compound; system; functional; calculated electronic band gap (at the transition state) [eV]
Ce-substituted Pca2₁ HfO2, 12.5% of cation sites; stress-free, one quasi-random Hf28Ce4O64 cell, uniform polarization reversal with oxygen crossing the cation planes, through Pbcm; HSE06 on r2SCAN+rVV10 geometries; 3.80